{"formula": "α-cristobalite SiO2(101) with 4.9 NH2 per nm²", "case": "band of the wag of NH2 bonded to Hf and Si (the higher in wavenumber of 2 such; one mode per cell) at the reacting site after the step N-H* + HfCl4 → N-HfCl3* + HCl, 1.6 nm² cell", "xc": "rev-vdW-DF2", "remark": "not checked against measurements; one of several forms of this termination; the product may have lower forms", "IR intensity per cell with the field normal to the surface [km/mol]": 33}
{"formula": "clean Si(111)-2×2 with adatoms", "case": "band of the antisymmetric deformation of BH3 bonded to Si (2 modes per cell) at the reacting site after the step B2H6(g) → BH3* + BH3(g) (at an adatom and the nearest rest atom (bare Si and bare Si)), slab model with a cell area of 1.5 nm²", "xc": "r2SCAN+rVV10", "remark": "not checked against measurements; this method's intensities are noisy on Si and Ge, and weak ones by twofold or more; the product may have lower forms", "IR intensity per cell with the field normal to the surface [km/mol]": 0.1}